Simulation summary

compound	case	theory	remark	result
coherent epitaxial Si0.5Ge0.5 film on Si(001)	Si vacancy (charge 0; 3.4 Å into the Si from the interface; nearest its centre are Si at 2.0 Å, Si at 2.1 Å and Si at 2.1 Å) in a stack	PBEsol on HSE06 geometries	atoms' shifts narrowly missed their lab check; one small model of the interface	initial-state Si 2p binding-energy shift caused by the defect (one atom 4.4 Å from the defect's centre) -0.05 eV
SiO2/Si3N4 stack	N vacancy with added Cl (charge +2; 1.9 Å into the amorphous SiO2 from the interface; nearest its centre are Cl at 0.0 Å, Si at 2.1 Å and Si at 2.2 Å) in a stack	PBEsol on HSE06 geometries	atoms' shifts narrowly missed their lab check; one small model of the interface; atoms move off their sites	initial-state Si 2p binding-energy shift caused by the defect (one atom 2.1 Å from the defect's centre) 2.04 eV; initial-state Si 2p binding-energy shift caused by the defect (one atom 2.2 Å from the defect's centre) 2.00 eV; initial-state O 1s binding-energy shift caused by the defect (one atom 2.8 Å from the defect's centre, the 4th highest in value of 4 sorts there) 1.14 eV; initial-state O 1s binding-energy shift caused by the defect (one atom 2.8 Å from the defect's centre, the 3rd highest in value of 4 sorts there) 1.39 eV; initial-state O 1s binding-energy shift caused by the defect (one atom 2.8 Å from the defect's centre, the 2nd highest in value of 4 sorts there) 1.58 eV; initial-state O 1s binding-energy shift caused by the defect (one atom 2.8 Å from the defect's centre, the highest in value of 4 sorts there) 1.67 eV
Si3N4 on the polar planes of GaN	N vacancy (charge -1; 5.3 Å into the amorphous Si3N4 from the interface at the N face (000-1) of GaN; nearest its centre are Si at 1.3 Å, Si at 1.8 Å and Si at 1.9 Å) in a stack	PBEsol on HSE06 geometries	atoms' shifts narrowly missed their lab check; one small model of the interface	initial-state Si 2p binding-energy shift caused by the defect (one atom 1.3 Å from the defect's centre) -1.10 eV; initial-state Si 2p binding-energy shift caused by the defect (one atom 1.8 Å from the defect's centre) -1.52 eV; initial-state Si 2p binding-energy shift caused by the defect (one atom 1.9 Å from the defect's centre) -1.18 eV; initial-state N 1s binding-energy shift caused by the defect (one atom 2.4 Å from the defect's centre) -0.65 eV; initial-state N 1s binding-energy shift caused by the defect (one atom 2.6 Å from the defect's centre, the lower in value of 2 sorts there) -0.71 eV; initial-state N 1s binding-energy shift caused by the defect (one atom 2.6 Å from the defect's centre, the higher in value of 2 sorts there) -0.21 eV
SiO2/Si0.75Ge0.25(001) system with the in-plane lattice parameter fixed to that of Si	interstitial H (charge +1; 6.8 Å into the Si0.75Ge0.25 from the interface; nearest its centre are H at 0.0 Å, Si at 1.6 Å and Ge at 1.7 Å) in a stack	PBEsol on HSE06 geometries	atoms' shifts narrowly missed their lab check; one small model of the interface; the alloy is an ordered stand-in	initial-state Si 2p binding-energy shift caused by the defect (one atom 3.2 Å from the defect's centre, the higher in value of 2 sorts there) 0.41 eV; initial-state Si 2p binding-energy shift caused by the defect (mean over 4 atoms 3.9 Å from the defect's centre) 0.31 eV; initial-state Si 2p binding-energy shift caused by the defect (one atom 4.0 Å from the defect's centre) 0.29 eV; initial-state Ge 2p binding-energy shift caused by the defect (mean over 2 atoms 4.1 Å from the defect's centre) 0.28 eV; initial-state Si 2p binding-energy shift caused by the defect (one atom 4.1 Å from the defect's centre) 0.30 eV
SiO2/Si(001) system with nitrogen incorporation	Si dangling bond (backed by three O) with added OH (charge 0; 5.4 Å into the amorphous SiO2 from the interface; nearest its centre are O at 0.4 Å, H at 1.0 Å and Si at 1.3 Å) in a stack	PBEsol on HSE06 geometries	atoms' shifts narrowly missed their lab check; one small model of the interface	initial-state Si 2p binding-energy shift caused by the defect (one atom 3.4 Å from the defect's centre, the higher in value of 2 sorts there) 0.09 eV; initial-state Si 2p binding-energy shift caused by the defect (one atom 3.5 Å from the defect's centre) -0.02 eV; initial-state O 1s binding-energy shift caused by the defect (mean over 2 atoms 3.6 Å from the defect's centre) -0.03 eV; initial-state Si 2p binding-energy shift caused by the defect (one atom 3.6 Å from the defect's centre) 0.21 eV; initial-state Si 2p binding-energy shift caused by the defect (one atom 3.9 Å from the defect's centre) -0.01 eV